Computed values

According to DFT (LDA), PtZrSTeSe$_{2}$ (Cm, No. 8) (remark: doubtful: it includes the strain energy of another functional's geometry) has a mixing energy relative to ZrPtSSe$_{3}$ and ZrPtSTe$_{3}$ in the Pm structure of 17.35 meV per atom.
According to HSE06+D3(BJ), Pt$_{2}$Zr$_{2}$S$_{2}$Te$_{5}$Se (Cm, No. 8) (remark: doubtful: it includes the strain energy of another functional's geometry) has a mixing energy relative to ZrPtSSe$_{3}$ and ZrPtSTe$_{3}$ in the Pm structure of 24.98 meV per atom.